According to r²SCAN molecular dynamics, a primary knock-on oxygen atom in Hf1 O2 (monoclinic baddeleyite structure, axes a < b < c, β = 99°, bonded to 3 Hf, 192-atom cell at 0 K, kicked along [-0.48 0.21 1], 46° from pointing at a bonded neighbour, on a line that passes 1.1 Å from the O atom 2.5 Å ahead, one trajectory after a recoil of 88.7 eV) (remark: the pseudopotentials are a few % off in the closest collision) has a kinetic energy of the struck atom (at 313.81 fs) of 0.42 eV, a kinetic energy of the struck atom (at 469.51 fs) of 0.09 eV and a kinetic energy of the struck atom (at 702 fs) of 0.21 eV.